First-principles data

Formula & Case & Theory & Remark & Result \\
\hline
(11-20) face of alpha-AlF₃ & ligand transfer F* + SiCl4 → Cl* + SiFCl3, which hands Cl to a top Al atom (originally bonded to 5 F), 1.39 nm² cell & r²SCAN+rVV10 & - & TS Bader partial charge on the reacting Al atom 2.63 e; TS Bader partial charge on the reacting F atom -0.91 e; TS Bader partial charge on the reacting Si atom 3.05 e; TS Bader partial charge on the reacting Cl atom -0.73 e \\
(0001) face of β-Si₃N₄ bearing 6.0 NH₂ and 6.0 NH per 100 Å² & reaction N-H* + N-Al(NH2)2* → (N)2Al(NH2)* + NH3 (condensation; following N-H* + AlMe3 → N-AlMe2* + CH4 and then N-AlMe2* + NH3 → N-AlMe(NH2)* + CH4 and then N-AlMe(NH2)* + NH3 → N-Al(NH2)2* + CH4; the grafted Al is bonded to one N and two NH2 of the surface), 1.50 nm² cell & r²SCAN+rVV10 & charges from the smooth valence density & Bader charge Q_B (reacting Al, TS) 2.44 e \\